Calculated properties

crystal; symmetry; case; functional; result
Hf₂N₂S; Immm, #71; fluorine on the sulfur site, in the growth that favours it most; r²SCAN with HSE06 band edges; "ΔE_f(q = +1) with the Fermi energy at the VBM -0.61 eV; ΔE_f(q = 0) with the Fermi energy at the VBM 1.83 eV; ΔE_f(q = -1) with the Fermi energy at the VBM 4.66 eV"
ordered ZnSiAs₁.₅P₀.₅(1 1 1̄) surface; C2, #5; outermost layer ZnSiAsP, subsurface ZnAs, from the bulk band edges; HSE06; VBM depth below vacuum 5.5 eV
antiperovskite Mn3CuN; Pm-3m; (111) surface, ending in Mn3Cu over N and, on the other side, ending in N over Mn3Cu; r2SCAN; "γ_avg 1.94 J m-2; average of the principal surface stresses (mean of both faces, tension positive) 0.5 N/m"
tungsten sulfoselenide; P6̄m2, #187; nitrogen on the selenium site; r²SCAN+rVV10 with HSE06 band edges; "(−/0) charge transition level above the VBM 0.48 eV; (−/0) charge transition level below the CBM 0.70 eV"